Computed values

## Ne/1H-MoTe2 (one Ne atom, pristine free-standing monolayer), physically adsorbed
r²SCAN+rVV10 results
vertical distance from the central plane of the sheet: 5.04 Å
Bader effective charge of Ne: -0.01 e
nearest-neighbor distance from guest Ne to sheet Te: 3.78 Å
max. atomic displacement (sheet): 0.00 Å
total m_spin: 0.00 μB

## lone zirconium adatom on suspended monolayer 1H-MoSe2 with a molybdenum monovacancy, relaxed adsorption geometry
r²SCAN+rVV10 results
remark: this method missed its lab check
out-of-plane distance from the center plane of the sheet: 2.79 Å

## one F atom on free-standing monolayer h-BN with a four-atom hole (one N and its three neighbours), at the landing position
r²SCAN+rVV10 results
remark: bonds of the sheet break open
vertical distance from the central plane of the sheet: 1.14 Å
Bader effective charge of F: -0.84 e
site-projected magnetic moment of F inside its PAW sphere: 0.00 μB
nearest-neighbor distance from guest F to sheet B: 1.35 Å
max. atomic displacement (sheet): 1.28 Å
total m_spin: 1 μB

## one Pb atom on a free-standing pristine PtS2 monolayer with the octahedral 1T structure, relaxed adsorption geometry
r²SCAN+rVV10 results
remark: this method missed its lab check
out-of-plane distance from the center plane of the sheet: 3.19 Å

## one Sr atom on free-standing monolayer 1H-MoTe2 with one Mo vacancy, at its deepest site
r²SCAN+rVV10 results
out-of-plane distance from the center plane of the sheet: 0.00 Å
Q_B(Sr): 1.28 e
Hirshfeld spin moment of Sr: 0.07 μB
N↑ − N↓: 2 μB
nearest-neighbour Sr–Te distance: 3.04 Å
nearest-neighbour Sr–Mo distance: 3.69 Å

## one O atom on free-standing graphene with a divacancy whose 4 rim atoms are replaced by O, at the TS for diffusion through the layer
r²SCAN+rVV10 results
remark: bonds of the sheet break open; changing places with one of the sheet's atoms may be far easier; changing places with one of the sheet's atoms is probably far easier
vertical distance from the central plane of the sheet: 1.55 Å
Bader effective charge of O: -1.08 e
site-projected magnetic moment of O inside its PAW sphere: 0.00 μB
nearest-neighbor distance from guest O to sheet C: 1.22 Å
max. atomic displacement (sheet): 2.19 Å
E_def(sheet): 4.34 eV

## C/1H-MoS2 (one C atom, pristine free-standing monolayer), at its most stable site
r²SCAN+rVV10 results
remark: a lower state that displaces an atom of the sheet isn't counted
vertical distance from the central plane of the sheet: 0.00 Å
Bader effective charge of C: -0.61 e
site-projected magnetic moment of C inside its PAW sphere: 0.00 μB
nearest-neighbor distance from guest C to sheet Mo: 2.03 Å
max. atomic displacement (sheet): 0.20 Å
total m_spin: 0.00 μB

## one Si atom on free-standing monolayer h-BN with a single B vacancy whose 3 rim atoms are replaced by O, at the TS for diffusion through the layer
r²SCAN+rVV10 results
remark: bonds of the sheet break open
vertical distance from the central plane of the sheet: 0.01 Å
Bader effective charge of Si: 1.95 e
site-projected magnetic moment of Si inside its PAW sphere: 0.00 μB
nearest-neighbor distance from guest Si to sheet O: 1.68 Å
nearest-neighbor distance from guest Si to sheet B: 1.88 Å
max. atomic displacement (sheet): 2.03 Å